[HSE06 ΔSCF on r2SCAN+rVV10 geometries] bare InAs(110), surface As atom (bonded to 3 In, and to Si of the adsorbate; 0.3 Å below the adsorbate-free surface's top heavy atom) beside the adsorbed product of the step SiMe3(NMe2) → SiMe3* + NMe2*, coverage 0.64 per nm² (remark: its lab check passed, but had no case like this; the product may have lower forms): As 3d5/2 binding energy shift relative to the substrate peak = 0.20 eV